DFT results

[r²SCAN+rVV10] tetragonal (P42/nmc) Hf0.5Zr0.5O2 with Lu on 6.25% of the cation sites and compensating vacancies on 1.56% of the O sites, clamped to the polar phase's (001) plane at -2% biaxial strain, in its own lowest orientation, one quasi-random Hf15Zr15Lu2O63 cell: mean bond length of lutetium atoms = 2.268 Å